First-principles data

Formula & System & Method & Remark & Result \\
\hline
surface reaction CH3CCH2_ads → CH3CCH_ads + H_ads on NiSi(111), Ni/Si termination & - & harmonic transition-state theory on RPBE//rev-vdW-DF2 & - & log10 of the forward rate constant in s⁻¹ at 200 °C -0.3; log10 of the forward rate constant in s⁻¹ at 300 °C 2.1; log10 of the forward rate constant in s⁻¹ at 400 °C 3.9; log10(k_rev/s⁻¹) at 300 °C, per site at unit coverages 1.9 \\
step in which adsorbed CH3C(O)CHCCHCH and adsorbed O react to give adsorbed CH3C(O)CHCCHC and adsorbed OH on Ir(111) & - & harmonic transition-state theory on RPBE//rev-vdW-DF2 & - & lg(kf/s⁻¹) at 200 °C, site-normalised, unit coverages 0.4; lg(kf/s⁻¹) at 300 °C, site-normalised, unit coverages 2.7; lg(kf/s⁻¹) at 400 °C, site-normalised, unit coverages 4.3; log10(k_rev/s⁻¹) at 300 °C, per site at unit coverages 5.0 \\
MoO2Cl2* → MoOCl2* + O* on Mo(110) precovered with 5.3 Cl/nm² & slab cell with a surface area of 1.12 nm² & harmonic transition-state theory on RPBE//rev-vdW-DF2 & the layer rearranges into a higher form than its reference, and a lower one may exist; an adsorbed state may be short-lived; it may split as it lands; may be too fast, as any rise to the separated fragments isn't counted & log10 of the forward rate constant in s⁻¹ at 200 °C 11.5; log10 of the forward rate constant in s⁻¹ at 300 °C 11.7; log10 of the forward rate constant in s⁻¹ at 400 °C 11.8 \\
the reaction CH2N* → CH2* + N* on Ru(10-15) & - & harmonic transition-state theory on optB88-vdW//rev-vdW-DF2 & the same calculation in rev-vdW-DF2 missed its lab check on barriers & log10 of the forward rate constant in s⁻¹ at 200 °C 4.3; log10 of the forward rate constant in s⁻¹ at 300 °C 5.9; log10 of the forward rate constant in s⁻¹ at 400 °C 7.0; log10(k_rev/s⁻¹) at 300 °C, per site at unit coverages 2.5 \\
reaction cyclo[CH2CH2CH2CHCH]* → cyclo[CH2CH2CHCHCH]* + H* on N-terminated ε-TaN(10-11) & - & harmonic transition-state theory on r2SCAN+rVV10//rev-vdW-DF2 & the same calculation in rev-vdW-DF2 missed its lab check on barriers & log10 of the forward rate constant in s⁻¹ at 200 °C 6.5; log10 of the forward rate constant in s⁻¹ at 300 °C 7.6; log10 of the forward rate constant in s⁻¹ at 400 °C 8.5; log10(k_rev/s⁻¹) at 300 °C, per site at unit coverages 1.5; log10 of the reaction probability per gas-surface collision at 300 °C 0.0 \\
H* + Mo(OH)Cl4* → H2O* + MoCl4* on Si-terminated Mo3Si(110) & - & harmonic transition-state theory on rev-vdW-DF2 & this method missed its lab check on barriers; only an estimate, as no saddle converged; further bonds break past the saddle & lg(kf/s⁻¹) at 200 °C, site-normalised, unit coverages 2.1; lg(kf/s⁻¹) at 300 °C, site-normalised, unit coverages 4.2; lg(kf/s⁻¹) at 400 °C, site-normalised, unit coverages 5.6; log10(k_rev/s⁻¹) at 300 °C, per site at unit coverages 5.1 \\
the reaction Ti(N(CH3)2)2(NH)* → Ti(N(CH3)2)2N* + H* on N/Ti-terminated TiN(100) & - & harmonic transition-state theory on rev-vdW-DF2 & this method missed its lab check on barriers & log10 of the forward rate constant in s⁻¹ at 200 °C 0.9; log10 of the forward rate constant in s⁻¹ at 300 °C 2.8; log10 of the forward rate constant in s⁻¹ at 400 °C 4.2; log10(k_rev/s⁻¹) at 300 °C, per site at unit coverages 8.1 \\
ZnBr* + H* → Zn* + HBr* on the W(110) surface & - & harmonic transition-state theory on optB88-vdW//rev-vdW-DF2 & the same calculation in rev-vdW-DF2 missed its lab check on barriers; a lower path, on which other bonds change too, may exist; no saddle, and the path may rise further & lg(kf/s⁻¹) at 200 °C, site-normalised, unit coverages -7.6; lg(kf/s⁻¹) at 300 °C, site-normalised, unit coverages -3.8; lg(kf/s⁻¹) at 400 °C, site-normalised, unit coverages -1.0; log10(k_rev/s⁻¹) at 300 °C, per site at unit coverages 12.6 \\